[GW (G0W0@r2SCAN)] ScGa2AlN4 in Amm2, +0.75% uniaxial strain along [100]: calculated Eg^dir = 4.074 eV
[WC] KNaLiVS4 in I-4: heat of formation = -1.16 eV/atom
[r2SCAN+D4] Zn3Al in C2/m, +2% biaxial strain in the (010) plane: calculated E_gap = 0.00 eV
[PBEsol] MgZn3SeTe3 in Pmm2: lowest q = 0 optical phonon frequency ν_opt (minus sign if imaginary) = 46.08 cm-1
[r2SCAN+D3(BJ)] Ga3AlP2As2 in Pmm2, at 1.5 GPa (remark: without LO-TO splitting): highest optical phonon frequency at Γ = 442 cm-1
[r2SCAN] In5Ga2N7 in I-4m2 (remark: doubtful: the gap is so narrow that the bands may be inverted): mh* (harmonic average over directions) = 0.087 m_0
[HSE06] TiRh in Cmmm (remark: doubtful: it includes the strain energy of another functional's geometry): heat of formation = -0.94 eV/atom [measured: TiRh (phase not stated): formation enthalpy = -0.741 eV/atom (calorimetry at 1400 K, high-temperature mixing calorimetry)]
[optB86b-vdW] Ta2W2Ru in I4/mmm: heat of formation = -0.20 eV/atom
[DD-RSH-CAM+SOC] Pb2Mg2SeSTe2 in Pm: calculated E_gap = 0.98 eV
[MACE-MPA-0 (machine-learned potential)] Sr2Au2ZnSi5 in Amm2, +1% uniaxial strain along [100], other dimensions held: lowest q = 0 optical phonon frequency ν_opt (minus sign if imaginary) = 60.65 cm-1
[PBEsol] Ta2TiCo9 in P-3m1, +1.5% biaxial strain in the (0001) plane: electronic DOS in a window of about ±0.4 eV centered on the Fermi energy = 1.241 states/eV per atom, energy difference ΔE with respect to the unstrained lattice = 8.862 meV/atom, direction-averaged in-plane stress σip (positive for tension) = 7.961 GPa
[PBEsol] ScZrRh2 in Fm-3m (remark: without LO-TO splitting): highest optical phonon frequency at Γ = 246 cm-1